compound  symmetry  system  theory  net spin on all the In atoms [electrons]  net spin on all the Mg atoms [electrons]  net spin on all the O atoms [electrons]
bixbyite In2O3  Ia-3  Mg on In's site next to a vacancy of In, charge -1, spin 1/2, on the In site with 6 O at a mean 2.18 Å and the In site with 6 O at a mean 2.19 Å, about C1 symmetry  HSE06  0.00  0.00  1.00